Simulation summary

Crystal; Symmetry; Theory; d-orbital contribution to the valence band maximum from PBEsol+U+V [%]; Mean Hubbard parameter U from linear-response calculations [eV]; Mean linear-response V (metal–ligand) [eV]
MnB2O4; C2/c; PBEsol+U+V; 23; 6.28; 0.67